formula & symmetry & system & theory & remark & result \\
\hline
monoclinic ordered Ga₀.₇₅Al₀.₂₅P₀.₅Sb₀.₃₇₅As₀.₁₂₅ & Cm, No. 8 & - & hybrid DFT (HSE06) & - & hole effective mass mh* harmonically averaged over directions 0.199 m_0; mixing enthalpy with respect to Pm Ga₃AlP₂Sb₂ and Pm Ga₃AlP₂As₂ 6.668 meV atom⁻¹ \\
SnGe4S4Te & R3m & - & DFT-PBEsol & doubtful: the gap is so narrow that the bands may be inverted & hole effective mass mh* harmonically averaged over directions 0.257 m_0 \\
Pb4CdS5 & I4/m & - & DFT (LDA) & - & hole effective mass mh* harmonically averaged over directions 0.347 m_0 \\
tetragonal Mg₂GeSe₄ & I4̄2m, No. 121 & - & WC & doubtful & hole effective mass mh* harmonically averaged over directions 1.328 m_0 \\
monoclinic CoCl₃ & C2/m, No. 12 & sheet, 1L & rVV10 & - & hole effective mass mh* harmonically averaged over directions 3.715 m_0 \\
monoclinic Cs₂CdAsH & P2₁/m, No. 11 & - & DFT-PBEsol & doubtful & hole effective mass mh* harmonically averaged over directions 2.503 m_0 \\
In4Al4PNAs6 & I-42m & - & WC & - & hole effective mass mh* harmonically averaged over directions 0.110 m_0 \\
rhombohedral NaAlPb₂O₆ & R3, No. 146 & - & WC & doubtful & hole effective mass mh* harmonically averaged over directions 3.103 m_0 \\
alpha-ZrNCl & Pmmn, No. 59 & sheet, 1L & r2SCAN+rVV10 & - & hole effective mass mh* harmonically averaged over directions 0.484 m_0 \\
monoclinic Ag₂CdP₂S₆ & C2/c, No. 15 & - & r2SCAN+D4 & - & hole effective mass mh* harmonically averaged over directions 1.085 m_0 \\
trigonal MgCd₃Zn₂S₆ & P31m, No. 157 & - & vdW-DF-cx & - & hole effective mass mh* harmonically averaged over directions 0.461 m_0 \\
Mg3Se2Te & Cc & - & MGGAC & doubtful & hole effective mass mh* harmonically averaged over directions 1.024 m_0 \\
orthorhombic YBi₃O₄Se₂ & Amm2, No. 38 & - & DFT (r2SCAN) & - & hole effective mass mh* harmonically averaged over directions 0.547 m_0; mixing enthalpy with respect to I4/mmm Bi₂O₂Se and I4/mmm Y₂O₂Se 1.794 meV atom⁻¹ \\
monoclinic Y₂ScH₃I₆ & Cm, No. 8 & - & HSE06+D3(BJ) & - & hole effective mass mh* harmonically averaged over directions 1.155 m_0; shear modulus (VRH average) 21.63 GPa; isotropic Young's modulus in the Voigt–Reuss–Hill (VRH) scheme 53.23 GPa; largest normal-mode wavenumber at the simulation cell's Brillouin-zone center 1050 cm-1; mixing enthalpy with respect to R3m ScHI₂ and R3m YHI₂ 7.226 meV atom⁻¹; Poisson's ratio (Hill) 0.230 \\
monoclinic TeSePtS₆ & Cm, No. 8 & - & r2SCAN+D3(BJ) & - & hole effective mass mh* harmonically averaged over directions 0.747 m_0 \\
orthorhombic ordered Sr₀.₅Ca₀.₅ZrO₃ & Pmn2₁, No. 31 & - & DFT (LDA) & doubtful & hole effective mass mh* harmonically averaged over directions 4.317 m_0 \\
monoclinic ordered Sr₀.₂Ca₀.₈O & C2/m, No. 12 & - & DFT-PBEsol & - & hole effective mass mh* harmonically averaged over directions 0.825 m_0; shear modulus (VRH average) 73.68 GPa; isotropic Young's modulus in the Voigt–Reuss–Hill (VRH) scheme 180.4 GPa; Poisson's ratio (Hill) 0.224; polycrystalline P-wave velocity 7.354 km s⁻¹ \\
monoclinic PbMn₂Br₆ & C2/m, No. 12 & sheet, 2-layer & r2SCAN+rVV10 & doubtful & hole effective mass mh* harmonically averaged over directions 0.854 m_0 \\
monoclinic MgSb₂F₈ & C2/m, No. 12 & sheet, 2-layer & rVV10 & - & hole effective mass mh* harmonically averaged over directions 2.427 m_0 \\
trigonal RbCdInI₆ & P312, No. 149 & - & MGGAC & - & hole effective mass mh* harmonically averaged over directions 1.347 m_0 \\
monoclinic Mg₂Sn₃O₈ & C2/m, No. 12 & - & hybrid DFT (HSE06) & doubtful & hole effective mass mh* harmonically averaged over directions 3.020 m_0 \\
cubic LiSr₄Nb₃O₁₂ & Im3̄m, No. 229 & - & DFT (r2SCAN) & doubtful & hole effective mass mh* harmonically averaged over directions 1.337 m_0 \\
monoclinic Li₆AsPS₂Se₆ & Cm, No. 8 & - & EV93 & - & hole effective mass mh* harmonically averaged over directions 1.301 m_0 \\
trigonal Hg₄Mg₈TeS₇Se₄ & P3m1, No. 156 & - & AM05 & - & hole effective mass mh* harmonically averaged over directions 0.277 m_0 \\